Computed values

formula & system & theory & remark & avg. cation Bader charge, cation layer no. 7 from positive polar face [e] & avg. cation Bader charge, cation layer no. 8 from positive polar face [e] & avg. cation Bader charge, cation layer no. 9 from positive polar face [e] & avg. cation Bader charge, cation layer no. 10 from positive polar face [e] & avg. cation Bader charge, cation layer no. 11 from positive polar face [e] & avg. cation Bader charge, cation layer no. 12 from positive polar face [e] \\
\hline
Pca2_1 ZrO2 (101) slab in vacuum (16 cation layers) & without surface passivation, polar axis along [001], surfaces designated by the film's polarization as cut & r2SCAN+rVV10 & not checked against measurements; the film left that phase as it relaxed, and what it became depends on the search & 2.69 & 2.69 & 2.69 & 2.69 & 2.69 & 2.69 \\